Q: What does r²SCAN ΔSCF on r²SCAN+rVV10 geometries give for a surface Co atom (bonded to 9 Co, and to Cl of the adsorbate; level with the adsorbate-free surface's top heavy atom; one of 3 alike) beside the adsorbed product of the step WCl5 → WCl4* + Cl* on adsorbate-free Co (0001) facet (surface concentration Γ = 1.19 nm⁻²) (remark: its lab check passed, but had no case like this; the program warned about the relaxation's electronic state; the product may have lower forms; about the mean of a spin-split line)?
A: The Co 2p3/2 BE shift from the substrate signal is -0.17 eV, the initial-state component of the Co 2p3/2 binding energy shift with respect to the substrate line is -0.12 eV and the final-state (screening) contribution to the Co 2p3/2 binding energy shift from the substrate line is -0.05 eV.